Calculated properties

crystal  system  method  remark  ΔE_rxn per atom removed (overall reaction) [eV]
ZrO2(-111) (monoclinic, fluorinated surface, 18.0 F/nm²)  reaction Zr* + 4 F* + 3 HCl(g) → Zr vacancy + ZrFCl3(g) + 3 HF(g) at a top Zr atom (originally bonded to 6 F; already out on the surface, 6.4 Å from its lattice site), surface: rebuilt, cell area: 1.33 nm²  HSE06-D3(BJ)//r²SCAN+rVV10  r2SCAN+rVV10 missed its lab check on which materials etch; the surface has many rebuilt forms, and lower ones may exist; the surface is metastable, as it has a lower form  2.89
ScF3(100) surface at its five-coordinated site  reaction Sc* + 3 F* + 3 C2H6(g) → Sc vacancy + Sc(C2H5)3(g) + 3 HF(g) at a top Sc atom (originally bonded to 5 F), in-plane supercell area: 1.62 nm2  HSE06-D3(BJ)//r²SCAN+rVV10  r2SCAN+rVV10 missed its lab check on which materials etch; includes a rearrangement of the surface; the vacancy's form may be peculiar to r2SCAN+rVV10  13.60
6-fold site of α-AlF3(01-12)  reaction Al* + 3 F* + CH4(g) → Al vacancy + AlF2(CH3)(g) + HF(g) at a top Al atom (originally bonded to 6 F), in-plane supercell area: 1.92 nm2  rev-vdW-DF2//r²SCAN+rVV10  r2SCAN+rVV10 missed its lab check on which materials etch  6.48
fluorinated rutile SnO2(110) surface with F coverage of 9.3 nm⁻²  reaction Sn* + 4 F* + 4 H2(g) → Sn vacancy + SnH4(g) + 4 HF(g) at a top Sn atom (originally bonded to 5 O and 1 F), in-plane supercell area: 1.29 nm2  RPBE//r²SCAN+rVV10  r2SCAN+rVV10 missed its lab check on which materials etch; sensitive to the slab's thickness; the last uptake includes an O atom's return to its site  3.87